Computed values

Compound, Case, Method, Remark, Transition-state energy relative to the separated reactants [eV], Barrier height measured from the adsorbed state [eV]
clean ruthenium (0001) surface, "reaction [C5H14NSi]* + Ru(dmpd)2 → dmpd* + [C5H14NSi]Ru(dmpd)* (Ru(dmpd)2 = bis(2,4-dimethylpentadienyl)ruthenium) at a full inhibitor layer of (dimethylamino)trimethylsilane (bound by SiMe3(NMe2) → SiC5H14N* + ½ H2; 1.9 per nm²), 1.57 nm² of surface per supercell", optB88-vdW//r2SCAN+rVV10, "not checked against measurements; from a constrained structure, not a true saddle", 2.86, 3.49